Computed values

ordered KTa0.5Nb0.5O3 [P4/mmm] by DFT-PBEsol -> energy of formation -2.70 eV per atom
bcc Fe [Im-3m], Ag substituting for Fe, 1 in 32 by DFT (LDA) (remark: doubtful) -> net spin moment of the cell 67.72 μB
In3PAsSb [Imm2], (100) surface, 4.4 Å film by DFT-PBEsol -> electron affinity 3.79 eV
TiSi, film with its surfaces parallel to the (100) planes, thickness ≈ 7 Å, Hf substituted for the outermost Ti by DFT (LDA) -> work function 3.90 eV
ScY3O6 [R3] by r²SCAN0 -> calculated widest gap near the Fermi level 7.330 eV, calculated gap between filled and empty levels 7.330 eV
FeLaSi [P4/nmm] by MACE-MPA-0 (machine-learned potential) -> volume 19.5 Å³ per atom
fcc Ir [Fm-3m], (001) surface, 17.3 Å film by PBE+rVV10L -> calculated band gap 0.00 eV [experimental value: bulk Ir (fcc, Fm-3m): band gap = 0 eV (a metal, no gap)]
InAlO3 [P63/mmc], (10-10) surface, 8.5 Å film by DFT-PBEsol -> surface energy 1.08 J/m²
SiO2 [C2221], (110) surface, 4.3 Å film by HSEsol -> ionization potential 9.77 eV [experimental value: SiO2 (amorphous): ionisation energy = 9.4 eV]
PdNiSi4 [R-3m], neutral Pd-on-Ni antisite, 24-atom cell, from the pure elements by PET-OMat-S (machine-learned potential) (remark: doubtful: it relaxed to a cell whose proportions differ from the given one's by over 8%) -> defect formation energy 0.47 eV
BiSbSe3, two-dimensional (2D) nanosheet by HSEsol -> calculated widest gap near the Fermi level 1.114 eV, calculated gap between filled and empty levels 1.114 eV
WZrK2O6 [P4/mmm], germanium substitutional on zirconium (Ge_Zr), sublattice concentration 1/4 by DFT-PBE (remark: doubtful) -> density of states within about 0.4 eV of the Fermi level 0.077 states/eV per atom